Calculated properties

Task: estimate the DFT-r2SCAN result for a Zn atom (bonded to 4 O; 3.34 Å from the defect) at interstitial H (charge -1; as H on metal; nearest metals Zn at 1.7 Å, Ga at 1.8 Å, Ga at 3.0 Å, Zn at 3.3 Å and Ga at 3.3 Å) in amorphous InGaZnO4 quenched at 3 K/ps (remark: not checked against measurements; a learned potential made the glass; usually not the lowest form at this charge; includes a lasting rearrangement of the glass; without the cell's charged background, about 0.2 eV higher per unit of positive charge; with the core hole its sign may differ).
Answer: Zn 1s XPS binding energy shift (initial-state approximation) referenced to the mean of all Zn sites in the defect-free film -0.30 eV and initial-state chemical shift of the Zn 1s XPS binding energy from the same atom's defect-free value 0.28 eV